Simulation summary

| compound | case | method | remark | result |
|---|---|---|---|---|
| aqueous cleavage of the Si-O bond of Si(CH3)-O at a corner of the cage Si4O6, whose other corners bear H (a cluster model of a low-k organosilicate) by acid hydrolysis with H3O⁺ | microsolvated by 3 additional H2O, c(etchant) = 1 mol/L, direct path without an adduct | r2SCAN-D4/SMD//B3LYP-D4 | this method missed its lab check; the change with temperature is unreliable; probably too high, as the hydronium must stay beside the bond | log10 k (Eyring, per bond, k in s⁻¹, 80 °C, 1 M etchant) 0.5; log10 k (Eyring, per bond, k in s⁻¹, 160 °C, 1 M etchant) 1.2 |
| the aqueous cleavage of the Si-N bond of SiF3-N(SiH3)2 (a cluster model of silicon nitride) by water (helped by F⁻) | 3 further explicit waters, etchant at 1 mol/L, associative path | r2SCAN-D4/SMD//B3LYP-D4 | this method missed its lab check; the change with temperature is unreliable; ωB97M-V's Si-N barriers are far below those from measured etch rates | log10 k (Eyring, per bond, k in s⁻¹, 80 °C, 1 M etchant) 4.3 |
| the aqueous oxidation of the Si-Si bond of SiH2-SiH2 in the ring SiH2(SiH2)3 (a cluster model of amorphous silicon) by peracetic acid | 3 further explicit waters, etchant at 1 mol/L, multistep oxidation | LC-ωPBE-D3(BJ)/SMD//B3LYP-D4 | this method missed its lab check; the change with temperature is unreliable | log10 k (Eyring, per bond, k in s⁻¹, 80 °C, 1 M etchant) -5.0 |
| germanium–hydrogen bond hydrolysis in GeH3-H by liquid water | extra explicit H2O: 3, medium: pure water, mechanism: direct with no adduct | DLPNO-CCSD(T)/CBS//B3LYP-D4 plus ωB97M-V/SMD solvation | this method missed its lab check; the change with temperature is unreliable; ωB97M-V's barriers for Ge and SiGe are far above those from measured etch rates | per-bond log10 TST rate (rate in s⁻¹) in water alone at T = 80 °C -19.1; per-bond log10 TST rate (rate in s⁻¹) in water alone at T = 160 °C -14.5 |
| aqueous cleavage of the Si-O bond of SiF-O at a corner of the cage Si4O6, whose other corners bear H (a cluster model of SiO2) by HF2⁻ | 3 additional explicit water molecules, 1 M etchant, associative mechanism | r2SCAN-D4/SMD//B3LYP-D4 | this method missed its lab check; the change with temperature is unreliable | log10 k (Eyring, per bond, k in s⁻¹, 80 °C, 1 M etchant) 6.9 |
| InCl2(H2O)-AsH2 + H2O2 reaction in water (In–As bond oxidation, cluster model of InAs) | microsolvated by 3 additional H2O, c(etchant) = 1 mol/L, oxidation in multiple steps | r2SCAN-D4/SMD//B3LYP-D4 | this method missed its lab check; the change with temperature is unreliable; B3LYP-D4 and ωB97M-V disagree, so the saddle may be misplaced; the metal has fewer neighbors than in many solids, so may react far more easily than its film; the metal may hold too few waters; ωB97M-V's barriers on metals are below measured ones | log10 k (Eyring, per bond, k in s⁻¹, 80 °C, 1 M etchant) 3.1 |
| the aqueous cleavage of the Si-H bond of Si(BH3⁻)(SiH3)(OH)-H (a cluster model of silicon with boron) by HF2⁻ | 3 further explicit waters, etchant at 1 mol/L, direct path with no adduct | LC-ωPBE-D3(BJ)/SMD//B3LYP-D4 | this method missed its lab check; the change with temperature is unreliable; continuum solvation is poor at so high a charge | log10 k (Eyring, per bond, k in s⁻¹, 80 °C, 1 M etchant) -3.6 |
| aqueous cleavage of the Hf-O bond of Hf(OH)3-OTi(OH)3 (a cluster model of doped or mixed HfO2) by acid hydrolysis with H3O⁺ | 1 M etchant, +3 explicit H2O, hydrolytic cleavage | LC-ωPBE-D3(BJ)/SMD//B3LYP-D4 | this method missed its lab check; the change with temperature is unreliable; the metal has fewer neighbors than in many solids, so may react far more easily than its film; the metal may hold too few waters; ωB97M-V's barriers on metals are below measured ones; forms with a further bridge, which can be much lower, were left out | log10 k (Eyring, per bond, k in s⁻¹, 80 °C, 1 M etchant) 1.3; log10 k (Eyring, per bond, k in s⁻¹, 160 °C, 1 M etchant) 3.2 |